{"formula": "SrLa2Ag2Al7", "sg": "C2/m, No. 12", "case": "neutral interstitial H, vs. pure elements, 36 atoms/cell", "xc": "vdW-DF-cx", "remark": "doubtful: it includes the strain energy of another functional's geometry", "formation enthalpy [eV]": -0.1}
{"formula": "Li2SrSe2", "sg": "P-3m1, No. 164", "xc": "PBEsol", "bulk elastic modulus [GPa]": 39}